Compound  Symmetry  Case  Theory  Remark  Defect formation energy [eV]
Zn2Cr3GaSe8  R-3m  neutral point defect V_Zn, 28-atom cell, from the pure elements  r2SCAN meta-GGA  not the ground state  2.59
MgPt6Pd  Fm-3m  neutral Pd vacancy, 32-atom cell, from the pure elements  PET-OMAD-S (machine-learned potential)  -  1.50
Y3Ru2Al9  Immm  neutral point defect V_Y (17-fold site), 42-atom cell, from the pure elements  optB86b-vdW  doubtful: it includes the strain energy of another functional's geometry  4.18
InGaSb2  C222  neutral Ga vacancy (site 2 of 2), 36-atom cell, from the pure elements  MS-PBEl  doubtful: it includes the strain energy of another functional's geometry  0.56
ordered Mg0.25Cd0.375Zn0.375O  Pm  neutral point defect Zn_Mg (site 1 of 2), 32-atom cell, from the pure elements  optB88-vdW  doubtful: it includes the strain energy of another functional's geometry  2.67
SnSi7C2Ge6  Imm2  neutral O interstitial, 32-atom cell, from the pure elements  N12  doubtful: it includes the strain energy of another functional's geometry  -3.61
Nb7Rh  R-3m  neutral point defect V_Rh, 32-atom cell, Nb-rich  HSE06 hybrid DFT  doubtful: it includes the strain energy of another functional's geometry  2.98
Sc2Se  P-3m1  neutral point defect H_i, 27-atom cell, from the pure elements  AM05  doubtful: it includes the strain energy of another functional's geometry  -1.15
YNbN2  Pnma  neutral point defect V_N (next to 3 Nb and 3 Y), 32-atom cell, from the pure elements  HSE06 hybrid DFT  doubtful: it includes the strain energy of another functional's geometry  3.01
Sc2CoSi2  P4/mbm  neutral point defect V_Sc, 30-atom cell, from the pure elements  HSE06 hybrid DFT  doubtful: it includes the strain energy of another functional's geometry  3.57
Sr6IrRh  Amm2  neutral point defect V_Sr (site 4 of 4), 24-atom cell, from the pure elements  HSE06 hybrid DFT  doubtful: it includes the strain energy of another functional's geometry  1.23
Ni6GaAl5  Cmmm  neutral point defect Ga_Ni (next to 6 Al and 2 Ga), 36-atom cell, from the pure elements  optPBE-vdW  doubtful: it includes the strain energy of another functional's geometry  2.13
Mo2VSnS8  P3m1  neutral Mo vacancy (site 1 of 2), 36-atom cell, from the pure elements  HSE06 hybrid DFT  doubtful: it includes the strain energy of another functional's geometry  6.37
Na2AcSbTe4  P2/m  neutral point defect Te_Sb, 32-atom cell, from the pure elements  HSE06 hybrid DFT  doubtful: it includes the strain energy of another functional's geometry  1.51
KNa2SbCl6  R3  neutral K interstitial, 30-atom cell, from the pure elements  DFT-LDA  doubtful: it includes the strain energy of another functional's geometry  -0.79
InGa5P2As4  Pmm2  neutral As vacancy (site 4 of 4), 24-atom cell, from the pure elements  MACE-MPA-0 (machine-learned potential)  -  1.99
ordered Hf0.5Ti0.5MoN  Pm  neutral point defect Hf_Ti, 24-atom cell, from the pure elements  HSE06 hybrid DFT  doubtful: it includes the strain energy of another functional's geometry  0.36
ordered NbMoS3.5Se0.5  Pm  neutral point defect V_S (site 1 of 7), 24-atom cell, from the pure elements  BEEF-vdW  doubtful: it includes the strain energy of another functional's geometry  2.74
Sc5Ti3N8  R-3m  neutral Ti-on-Sc antisite (site 3 of 3), 32-atom cell, from the pure elements  DFT-LDA  doubtful: it includes the strain energy of another functional's geometry  0.81
BaAuIn3  I4mm  neutral Ba-on-In antisite (4-fold site), 25-atom cell, from the pure elements  PET-MAD-S 1.6 (machine-learned potential)  -  0.58
Cd6SSeTe4  P3m1  neutral point defect Se_Te (site 1 of 4), 36-atom cell, from the pure elements  r2SCAN+D3(BJ)-ATM  doubtful: it includes the strain energy of another functional's geometry  -0.39
ordered NbAs0.5P0.5  C2  neutral point defect V_Nb (site 2 of 4), 36-atom cell, from the pure elements  r2SCAN meta-GGA  doubtful  4.25
ZnSiN2  R3m  neutral point defect Zn_i, 28-atom cell, from the pure elements  MACE-MPA-0+D3(BJ) (machine-learned potential)  -  5.40
SnPt3S8  -  neutral point defect V_S (site 2 of 4) in a sheet, 36-atom cell, from the pure elements  r2SCAN meta-GGA  -  2.14
Pt4Pd3  Immm  neutral Pd vacancy (next to 2 Pd and 10 Pt), 35-atom cell, Pd-rich  SOGGA  doubtful: it includes the strain energy of another functional's geometry  1.68
NaBa4B3N6  Im-3m  neutral Ba interstitial, 28-atom cell, from the pure elements  r2SCAN+D3(BJ)-ATM  -  5.43
ScTiIrCo  F-43m  neutral Ir vacancy, 32-atom cell, from the pure elements  r2SCAN meta-GGA  -  3.16
Ta4CoSi  P4/mcc  neutral point defect V_Ta, 24-atom cell, from the pure elements  PET-MAD-S 1.6 (machine-learned potential)  -  3.62
Zr4SiC2  P21/m  neutral point defect Si_C, 28-atom cell, from the pure elements  PET-OMat-S (machine-learned potential)  -  1.90
LiSr3Ru2O9  P-3  neutral H interstitial, 45-atom cell, from the pure elements  HSE06 hybrid DFT  doubtful: it includes the strain energy of another functional's geometry  -1.57
Cu3AlS4  I-42m  neutral point defect Al_Cu (site 1 of 2), 40-atom cell, from the pure elements  r2SCAN meta-GGA  -  -2.65
KInP  C2/m  neutral point defect Li_i, 36-atom cell, from the pure elements  r2SCAN meta-GGA  doubtful  0.85